## Ru(tmm)(CO)3 adsorbed on Ru(10-15) precovered with 8.9 NH per nm², 1.69 nm² cell, tmm: trimethylenemethane
rev-vdW-DF2 results
remark: this method missed its lab check on clean surfaces
adsorption energy (negative if bound): -1.97 eV

## wurtzite gallium nitride, Ge_Ga-Fe_Ga associate, charge 0, spin 2, about C1 symmetry, nucleus: Ga with 4 N at 1.94 to 1.95 Å, 3.22 Å from the atom with the most spin
PBEsol on HSE06 geometries results
remark: the sign means little, as η is near 1
quadrupole coupling eQVzz/h of ⁶⁹Ga: -5.20 MHz

## α-cristobalite SiO₂ cut along the (101) plane and hydroxylated to 4.9 Q³ Si–OH groups per nm², etch step (*O)HfF3 + H2O(g) → *OH + HfF3(OH)(g) (H2O breaking the last Hf-O back bond; once the site has reacted with 2 HF; Hf in place of the reacting Si atom; the site also has a dative bond to *OH), 1.63 nm² cell
r2SCAN+rVV10 results
remark: the reference surface relaxed to a lower form; the saddle covers only part of the step
Hf-O distance at the transition state (a bond that the reaction forms): 2.10 Å
O-H distance at the transition state (a bond that the reaction forms): 0.98 Å
O-H distance at the transition state (a bond that the reaction breaks): 1.95 Å
Hf-O distance at the transition state (a bond that the reaction breaks, shortest of 3): 2.30 Å
Hf-O distance at the transition state (a bond that the reaction breaks, longest of 3): 4.06 Å

## a-In–Ga–Zn–O with cation ratio In:Ga:Zn = 1:4:1, O atom (bonded to 2 Ga and 1 Zn; 3.23 Å from the defect) at an O vacancy holding two H (charge +2; as one H on metal and a hydroxyl; the missing O was bonded to 3 Ga and 1 Zn; nearest metals Ga at 1.8 Å, Ga at 2.0 Å, Ga at 2.4 Å, Zn at 2.7 Å and Ga at 3.5 Å)
LAK on r2SCAN geometries results
remark: such values missed their lab check; a learned potential made the glass; the sign means little, as η is near 1
quadrupole coupling C_Q of ¹⁷O: 3.53 MHz

## amorphous Si₄₂C₁₀O₆₄ cell representing H-free SiOC with 9 at.% C, reaction Si-C + CH3OH → Si-OCH3 + H-C of one molecule with one Si-C bond, at one 1.92 Å bond picked as typical, with the attacked Si bonded to 2 O and 2 C, and the leaving C to 4 Si at angles of 100°, 110° and 113° to the bond
r2SCAN on r2SCAN+rVV10 geometries results
remark: the same calculation in r2SCAN+rVV10 missed its lab check on reaction energies; the glass is a bond-switching model
reaction energy (from the free gas and the empty glass, negative if favourable): 2.18 eV

## InSb (F-43m) with C on 1.56% of the Sb sites (2.3×10²⁰ cm⁻³), periodic array of neutral dopants, at the undoped r2SCAN+rVV10 lattice, no spin-orbit coupling
TASK on r2SCAN geometries results
remark: not checked against measurements
Fermi level below the valence band edge: 0.127 eV
Fermi level below the conduction band edge: 0.405 eV

## amorphous indium zinc oxide with an atomic In:Zn ratio of 1:3, O atom (neighbours Zn at 1.95 Å (which has 4 O), Zn at 2.14 Å (5 O), In at 2.24 Å (5 O), In at 2.27 Å (6 O)), defect-free, quenched sample 6, 1 eV broadening, energy scale calibrated to ZnO's measured peak
LAK with a full core hole on r2SCAN geometries results
remark: not checked against measurements; a learned potential made the glass
peak cross-section of the O K-edge absorption (1st of 4 peaks): 0.89 Mb
peak cross-section of the O K-edge absorption (2nd of 4 peaks): 0.93 Mb
peak cross-section of the O K-edge absorption (3rd of 4 peaks): 0.82 Mb
peak cross-section of the O K-edge absorption (4th of 4 peaks): 0.45 Mb

## isolated neutral Tc–Re atom pair, lowest electronic state found, relative to the separate atoms
scalar-relativistic Hartree-Fock results
remark: not checked against measurements
interaction energy (0.35 Å apart): 10751.7 eV
interaction energy (0.4 Å apart): 7363.6 eV
interaction energy (0.45 Å apart): 5128.6 eV
interaction energy (0.5 Å apart): 3611.9 eV
interaction energy (0.6 Å apart): 1929.5 eV
interaction energy (0.7 Å apart): 1104.7 eV